{"formula": "NiFe2Ti3(PO4)6", "sg": "P1, triclinic", "xc": "r²SCAN+U", "volume [Å³/atom]": 12.1}